Calculated properties

| compound | symmetry | theory | wavenumber of the strongest IR band [cm-1] | IR intensity of the strongest mode [km/mol per formula unit] | volume-normalized sum of all IR mode intensities [km/mol per Å³] | strength of the most intense infrared absorption line normalised to the summed strength of all lines [%] | maximum zone-center phonon frequency without the nonanalytic correction [cm-1] |
|---|---|---|---|---|---|---|---|
| Sn2Sb2Te5 | No. 164 | r2SCAN+rVV10 | 36 | 8474 | 36.21 | 81 | 162 |